Simulation summary

The solute Sn on the (111) surface of Rh [Fm-3m] (unreconstructed, with the B step (close-packed, with a triangular microfacet), on the vicinal (332) surface with terraces 12.3 Å wide, one Sn per 8.0 Å of step, with Sn in place of a top-layer Rh atom at the step's foot) was studied in DFT (PBEsol), where its height above the unrelaxed step edge equals -1.95 Å, its offset from the unrelaxed step edge towards the lower terrace equals 0.90 Å and its shortest Sn-Rh distance equals 2.64 Å.